DFT results

Within r2SCAN, from the optical spectrum, orthorhombic Ca3Sc4O8 (Cmcm) is found to have a plasma energy of the free electrons of 2.86 eV.